First-principles data

SbTeCl in Pmn21 / r2SCAN+rVV10 / density 4.92 g/cc / E_compound − E_competing phases 69 meV per atom / cohesive energy of the solid 2.69 eV atom⁻¹
ZrPtSn in F-43m / r²SCAN / density 10.37 g/cc / E_compound − E_competing phases -267 meV per atom / cohesive energy of the solid 6.03 eV atom⁻¹
Ni₆SiSb in P4/mmm / r²SCAN / density 9.07 g/cc / E_compound − E_competing phases 32 meV per atom / cohesive energy of the solid 4.64 eV atom⁻¹ / density of states at the Fermi level 0.45 per eV per atom
KInBr₂ in Cmcm / optB86b-vdW / density 3.86 g/cc